Computed values

We ran DFT-PBE on β-MoSi2 (space group P6222) (+3.6% biaxial strain in the (0001) plane) and found that its lowest q = 0 optical phonon frequency ν_opt (minus sign if imaginary) is 183.7 cm^-1.
When InAlGa2Se6 (space group Cm) is calculated with MACE-MPA-0 (machine-learned potential), the lowest q = 0 optical phonon frequency ν_opt (minus sign if imaginary) is 47.12 cm^-1.